Calculated properties

| crystal | system | functional | remark | ¹⁷O C_Q [MHz] | quadrupolar asymmetry |
|---|---|---|---|---|---|
| a-InGaZnO4 at a low density of 5.24 g/cm³ | O atom (bonded to 2 In, 1 Ga and 1 Zn; 3.85 Å from the defect) at an O vacancy (charge +2; the missing O was bonded to 1 In, 1 Ga and 1 Zn; nearest metals In at 2.5 Å, Zn at 2.7 Å, Ga at 2.8 Å, Zn at 3.0 Å and In at 3.1 Å) | r2SCAN meta-GGA | such values missed their lab check; a learned potential made the glass; the sign means little, as η is near 1 | -2.55 | 0.96 |